| crystal | system | method | mean net Bader charge of Mg [e] |
|---|---|---|---|
| wurtzite AlN with Mg on 8.33% of the cation sites and Zr on 8.33% of the cation sites | (0001) film at 0% biaxial strain, one quasi-random Al40Mg4Zr4N48 cell | r2SCAN+rVV10 | 1.70 |